LAK on r²SCAN geometries gives an In atom (bonded to 4 O; to 5 O without the defect; 2.66 Å from the defect) at an O vacancy (charge 0; the missing O was bonded to 4 In; nearest metals In at 1.9 Å, In at 2.2 Å, In at 2.6 Å, In at 2.7 Å and Zn at 3.2 Å) in amorphous In-Ga-Zn oxide (In:Ga:Zn = 2:1:1) (remark: such values missed their lab check, which had only other elements; a learned potential made the glass) a ¹¹⁵In NMR quadrupolar coupling parameter C_Q of -232 MHz.
HSE06 on r²SCAN geometries predicts that an In atom (bonded to 6 O; 3.72 Å from the defect) at an O vacancy holding one H (charge +1; as H on metal; the missing O was bonded to 1 In, 1 Ga and 1 Zn; nearest metals Ga at 2.0 Å, Zn at 2.0 Å, In at 2.5 Å, Zn at 3.2 Å and In at 3.4 Å) in InGaZnO4 in the amorphous state (remark: such values missed their lab check, which had only other elements; a learned potential made the glass) has a ¹¹⁵In NMR quadrupolar coupling parameter C_Q of 164 MHz.